* SiOCH, modeled as methylated amorphous SiO2 with 2.8 Si-CH3 and 1.4 OH per nm², reaction [C7H5O2]* + Ru(EtCp)2 → EtCp* + [C7H5O2]Ru(EtCp) (Ru(EtCp)2 = bis(ethylcyclopentadienyl)ruthenium) at a full inhibitor layer of benzoic acid (bound by PhCOOH + OH* → C7H5O2* + H2O; 0.7 per nm²), 1.45 nm² periodic slab model: ωB97M-V//r²SCAN+rVV10 (remark: not checked against measurements; one patch of a glass that a learned potential made; the slab may have a lower form) reaction energy including product desorption, relative to the separated reactants 2.92 eV
* self-trapped holes (a peroxide at charge +2) in amorphous InGaZnO4 (cooled at 270 K/ps), on atoms within a few Å of an O site at the top of the valence band, originally bonded to Zn at 1.95 Å, In at 2.10 Å, Ga at 2.12 Å, Ga at 2.13 Å: HSE06 (relaxed in HSE06) (remark: a learned potential made the glass; not checked against measurements, and a related check on crystals missed; one site in one model; includes a lasting rearrangement of the glass; the glass itself moved as HSE06 relaxed it) (0/2+) defect level below the bottom of the conduction band 1.69 eV, (+/2+) defect level below the bottom of the conduction band 1.72 eV, (0/+) defect level below the bottom of the conduction band 1.66 eV, (0/2+) defect level above the top of the valence band 0.82 eV, (+/2+) defect level above the top of the valence band 0.80 eV, (0/+) defect level above the top of the valence band 0.85 eV
* bare Ru(0001), reaction CoCp(CO)2 → Co(C5H5)(CO)* + CO* (dissociative adsorption), 1.01 nm² cell: r²SCAN+rVV10 zero-point vibrational contribution to the energy of reaction, with the separated reactants as the zero of energy and the product as the final state -0.05 eV
* clean Si(001)-2×1, strained by +3.0% in its plane, reaction SiH4(g) → SiH3* + H* (dissociative adsorption) at the two atoms of one dimer (bare Si and bare Si), 2.51 nm² cell: rev-vdW-DF2//r²SCAN+rVV10 (remark: r2SCAN+rVV10 missed its lab check on barriers) activation energy from the adsorbed state 0.23 eV, ΔE_TS with reactants at infinite separation as reference -0.13 eV, reverse barrier height E_b,rev 1.98 eV
* the reaction SiHCl2* → SiCl2* + H* on Mo(321): RPBE//rev-vdW-DF2 (remark: a reactant or product has no intact minimum; further bonds break past the saddle) forward activation barrier from the adsorbed reactant 0.10 eV
* baddeleyite-type hafnium(IV) oxide, fluorine at an interstitial site (F_i), charge -1, atom: Hf with 7 O at 2.05 to 2.29 Å and 1 F at 2.14 Å, 2.1 Å from the defect: r²SCAN ΔSCF (remark: such values missed their lab check, which had only other elements; the frozen core may make Hf's shifts 10 to 20% too large) Hf 4f core-level shift relative to the perfect crystal -0.18 eV, Hf 4f BE shift due to initial-state effects, relative to the perfect lattice -0.16 eV, final-state term of the Hf 4f CLS (referenced to the defect-free bulk) -0.02 eV